DFT-r2SCAN gives the Y-Co-Zn compound Y3Co2Zn4 in C2/m a resistivity times mean free path along worst axis of 42.2 ×10⁻¹⁶ Ω m².

DFT-r2SCAN predicts that the nickel gallium boride Ni12GaB5 in Immm has a resistivity times mean free path along worst axis of 22.8 ×10⁻¹⁶ Ω m².

DFT-r2SCAN predicts that the Zr-Cu-Zn compound Zr4CuZn in P4/mmm has a resistivity times mean free path along worst axis of 22.9 ×10⁻¹⁶ Ω m².

DFT-r2SCAN gives tongbaite (Cr3C2) a resistivity times mean free path along worst axis of 60.1 ×10⁻¹⁶ Ω m².

DFT-r2SCAN predicts that the Mn-Ru compound Mn8Ru in I4/mmm has a resistivity times mean free path along worst axis of 40.5 ×10⁻¹⁶ Ω m² and a spin polarisation of current of 42 %.

DFT-r2SCAN gives the Ba-Sr-Ca compound BaSr6Ca5 in Immm a resistivity times mean free path along worst axis of 31.4 ×10⁻¹⁶ Ω m² and a spin polarisation of current of -2 %.

DFT-r2SCAN predicts that the La-Ni-Rh-Pt compound La3Ni2Rh6Pt in R-3m has a resistivity times mean free path along worst axis of 20.7 ×10⁻¹⁶ Ω m².

DFT-r2SCAN gives Fe2CoPt6 in Fmmm a resistivity times mean free path along worst axis of 14.5 ×10⁻¹⁶ Ω m² and a spin polarisation of current of 40 %.

DFT-r2SCAN predicts that the cerium ruthenium boride CeRu3B2 in P6/mmm has a resistivity times mean free path along worst axis of 17.3 ×10⁻¹⁶ Ω m².

r2SCAN+rVV10 predicts that the cadmium iridium chloride CdIrCl6 in C2 has a resistivity times mean free path along worst axis of 89.3 ×10⁻¹⁶ Ω m² and a spin polarisation of current of -100 %.

DFT-r2SCAN predicts that Mn4AuGeC2 in P-6m2 has a resistivity times mean free path along worst axis of 46.2 ×10⁻¹⁶ Ω m².

DFT-r2SCAN gives the Ru-Rh-Pd compound RuRhPd2 in R3m a resistivity times mean free path along worst axis of 6.77 ×10⁻¹⁶ Ω m².

DFT-r2SCAN predicts that SrZr3N4 in R-3m has a resistivity times mean free path along worst axis of 25.3 ×10⁻¹⁶ Ω m².

DFT-r2SCAN gives the scandium ruthenium phosphide ScRuP in P-62m a resistivity times mean free path along worst axis of 95.1 ×10⁻¹⁶ Ω m².

DFT-r2SCAN gives the La-Mg-Ni compound La12MgNi5 in Immm a resistivity times mean free path along worst axis of 35.8 ×10⁻¹⁶ Ω m².

DFT-r2SCAN gives PuSeS in P21/c a resistivity times mean free path along worst axis of 511 ×10⁻¹⁶ Ω m² and a spin polarisation of current of -5 %.